According to LDA, cubic BaSnN3 (space group Pm-3m) has a D(E) averaged from about 0.2 eV below to about 0.2 eV above E_F of 1.059 states/eV per atom.